First-principles data

- LiSiNO (Pmmn, No. 59): LDA (remark: doubtful) directionally averaged hole effective mass (harmonic mean) 0.720 m_e
- Ca2GaNbO6 (I4/m, No. 87): r²SCAN (remark: doubtful) directionally averaged hole effective mass (harmonic mean) 2.056 m_e